First-principles data

uncovered Ag(111) substrate, recoil ejection of Ag from the surface, primary knock-on atom: outermost Ag with 9 Ag–Ag bonds to the surface, 3.86 eV along the outward normal, 0.86 nm² simulation cell, 0 K, one trajectory by r2SCAN molecular dynamics -> local magnetic moment in the atomic spheres of the Ag at 21.95 fs 0.00 μ_B, local magnetic moment in the atomic spheres of the Ag at 39.99 fs 0.00 μ_B, local magnetic moment in the atomic spheres of the Ag at 63.16 fs 0.00 μ_B, local magnetic moment in the atomic spheres of the Ag at 89.05 fs 0.00 μ_B, local magnetic moment in the atomic spheres of the Ag at 113.88 fs 0.00 μ_B, local magnetic moment in the atomic spheres of the Ag at 148.77 fs 0.00 μ_B